First-principles data

[DFT (r2SCAN)] Ga1 Ge1 Nb4(101) surface [P4/mcc, no. 124], 6.0 Å thin film: avg. NN distance rNN = 2.593 Å, film thickness measured between the outermost atomic centers = 4.599 Å, shortest interatomic distance = 2.555 Å
[DFT (r2SCAN)] Al3 Cu1 Y2(10-10) surface [P63/mmc, no. 194], 14.3 Å thin film: avg. NN distance rNN = 2.832 Å, film thickness measured between the outermost atomic centers = 12.92 Å, shortest interatomic distance = 2.651 Å
[DFT (r2SCAN)] Mg1 N5 Ti4(001) surface [Immm, no. 71], 22.4 Å thin film: avg. NN distance rNN = 2.077 Å, film thickness measured between the outermost atomic centers = 20.93 Å, shortest interatomic distance = 1.955 Å
[DFT (r2SCAN)] Hf1 Si1 Ta1(001) surface [I4/mmm, no. 139], 21.7 Å thin film: avg. NN distance rNN = 2.726 Å, film thickness measured between the outermost atomic centers = 19.21 Å, shortest interatomic distance = 2.704 Å
[DFT (PBEsol)] Ag6 La1 Sr2, slab model of the (10-10) surface, thickness ≈ 14 Å, indexed as {11-20} in the underlying hexagonal cell, Au substituted for the outermost Ag: avg. NN distance rNN = 2.877 Å, z_max − z_min of the atomic positions = 11.67 Å, separation between a replacement atom and the closest atom in the rest of the thin film = 2.718 Å
[hybrid DFT (HSE06)] Hg1 S2 Se1 Zn2(11-20) surface [P3m1, no. 156], 7.9 Å thin film: avg. NN distance rNN = 2.351 Å, film thickness measured between the outermost atomic centers = 6.696 Å, shortest interatomic distance = 2.287 Å
[DFT (r2SCAN)] Ga1 In2 Te3(100) surface [I4/mmm, no. 139], 4.3 Å thin film: avg. NN distance rNN = 2.781 Å, film thickness measured between the outermost atomic centers = 4.144 Å, shortest interatomic distance = 2.644 Å
[DFT (PBEsol)] Fe1 Ru1 Si1(100) surface [Cmcm, no. 63], 7.6 Å thin film: avg. NN distance rNN = 2.349 Å, film thickness measured between the outermost atomic centers = 6.285 Å, shortest interatomic distance = 2.324 Å
[DFT (r2SCAN)] In5 Nb2(100) surface [P4/mbm, no. 127], 10.0 Å thin film: avg. NN distance rNN = 2.901 Å, film thickness measured between the outermost atomic centers = 9.211 Å, shortest interatomic distance = 2.828 Å
[DFT (PBEsol)] Cu2 Y3 Zn4, slab model of the (001) surface, slab thickness of about 8 Å, indexed in the ordered cell, Y atoms nearest the surface replaced with Lu: avg. NN distance rNN = 2.621 Å, z_max − z_min of the atomic positions = 5.534 Å, separation between a replacement atom and the closest atom in the rest of the thin film = 2.905 Å
[DFT (r2SCAN)] Nb2Rh [I4/mcm], (101) surface, 8.0 Å film: avg. NN distance rNN = 2.599 Å, film thickness measured between the outermost atomic centers = 6.316 Å, shortest interatomic distance = 2.531 Å
[DFT (PBEsol)] Al4 Co1 Gd2 Ge2(001) surface [I4/mmm, no. 139], 9.7 Å thin film: avg. NN distance rNN = 2.610 Å, film thickness measured between the outermost atomic centers = 6.950 Å, shortest interatomic distance = 2.414 Å
[DFT (r2SCAN)] As2 Bi1 Y3(10-10) surface [P-3m1, no. 164], 10.7 Å thin film: avg. NN distance rNN = 2.802 Å, film thickness measured between the outermost atomic centers = 9.307 Å, shortest interatomic distance = 2.692 Å
[hybrid DFT (HSE06)] In1 N1 O1 Zn1(010) surface [Pmc21, no. 26], 11.6 Å thin film: avg. NN distance rNN = 1.975 Å, film thickness measured between the outermost atomic centers = 10.12 Å, shortest interatomic distance = 1.861 Å
[DFT (PBEsol)] Al4 Co5 In1(110) surface [P4/mmm, no. 123], 6.0 Å thin film: avg. NN distance rNN = 2.440 Å, film thickness measured between the outermost atomic centers = 4.762 Å, shortest interatomic distance = 2.380 Å
[DFT (r2SCAN)] Ge3 Pt6 Si1(010) surface [Amm2, no. 38], 7.0 Å thin film: avg. NN distance rNN = 2.445 Å, film thickness measured between the outermost atomic centers = 5.160 Å, shortest interatomic distance = 2.325 Å
[DFT (r2SCAN)] AuZn5 [P-62m], (10-10) surface, 4.1 Å film: avg. NN distance rNN = 2.559 Å, film thickness measured between the outermost atomic centers = 2.644 Å, shortest interatomic distance = 2.556 Å
[DFT (r2SCAN)] Au1 Se4 Y5(100) surface [I4/m, no. 87], 18.1 Å thin film: avg. NN distance rNN = 2.831 Å, film thickness measured between the outermost atomic centers = 17.62 Å, shortest interatomic distance = 2.728 Å
[DFT (r2SCAN)] As1 La2 Sb1(11-20) surface [P63/mmc, no. 194], 11.0 Å thin film: avg. NN distance rNN = 3.041 Å, film thickness measured between the outermost atomic centers = 8.968 Å, shortest interatomic distance = 2.966 Å
[DFT (PBEsol)] PuSi (plutonium monosilicide) [Pnma, no. 62], (001) face, 5.6 Å thin film: avg. NN distance rNN = 2.643 Å, film thickness measured between the outermost atomic centers = 3.927 Å, shortest interatomic distance = 2.393 Å
[DFT (r2SCAN)] Ag3 Cu1(10-10) surface [R-3m, no. 166], 8.1 Å thin film: avg. NN distance rNN = 2.651 Å, film thickness measured between the outermost atomic centers = 7.698 Å, shortest interatomic distance = 2.421 Å
[r2SCAN+D3(BJ)] Ni1 Pd3 Se8 [C2/m, no. 12], two-dimensional structure, layer count 1: avg. NN distance rNN = 2.431 Å, z_max − z_min of the atomic positions = 2.716 Å, a = 7.244 Å
[DFT (PBEsol)] ZrTaRu, (110) film, about 11 Å thick, with Fe for the outermost Ru: avg. NN distance rNN = 2.596 Å, z_max − z_min of the atomic positions = 9.195 Å, separation between a replacement atom and the closest atom in the rest of the thin film = 2.435 Å
[DFT (r2SCAN)] C5 O1 Zr6(010) surface [C2/m, no. 12], 14.8 Å thin film: avg. NN distance rNN = 2.255 Å, film thickness measured between the outermost atomic centers = 13.11 Å, shortest interatomic distance = 2.190 Å
[DFT (r2SCAN)] Ag2 Al6 Ga1(100) surface [C2/m, no. 12], 16.9 Å thin film: avg. NN distance rNN = 2.778 Å, film thickness measured between the outermost atomic centers = 15.37 Å, shortest interatomic distance = 2.738 Å
[r2SCAN+rVV10] Se4 Sn3 [R-3m, no. 166], two-dimensional structure, layer count 1: avg. NN distance rNN = 2.800 Å, z_max − z_min of the atomic positions = 10.23 Å, a = 4.020 Å
[DFT (PBEsol)] C3 Si1 Ta3 Ti1(010) surface [Cm, no. 8], 4.6 Å thin film: avg. NN distance rNN = 2.089 Å, film thickness measured between the outermost atomic centers = 3.156 Å, shortest interatomic distance = 1.963 Å
[DFT (r2SCAN)] Si2 Ta1 Zr2(100) surface [P4/mbm, no. 127], 6.8 Å thin film: avg. NN distance rNN = 2.599 Å, film thickness measured between the outermost atomic centers = 5.591 Å, shortest interatomic distance = 2.444 Å
[HSE06+D3] TaMoReS6 [Cm], sheet, 1 layer: avg. NN distance rNN = 2.384 Å, z_max − z_min of the atomic positions = 3.152 Å, a = 3.163 Å, unit-cell parameter b = 16.42 Å
[DFT (PBEsol)] Rb2LiCrI6, (10-10) film, about 14 Å thick (on the ordered crystal's own axes), with Cl for the outermost I: avg. NN distance rNN = 2.797 Å, z_max − z_min of the atomic positions = 10.35 Å, separation between a replacement atom and the closest atom in the rest of the thin film = 2.328 Å
[DFT (r2SCAN)] Ni3Sn2Sb [Cmcm], (100) surface, 17.7 Å film: avg. NN distance rNN = 2.543 Å, film thickness measured between the outermost atomic centers = 15.76 Å, shortest interatomic distance = 2.494 Å
[DFT (PBEsol)] In6 Y1, slab model of the (100) surface, approx. thickness 10 Å, Sn instead of the outermost In: avg. NN distance rNN = 2.893 Å, z_max − z_min of the atomic positions = 9.020 Å, separation between a replacement atom and the closest atom in the rest of the thin film = 2.929 Å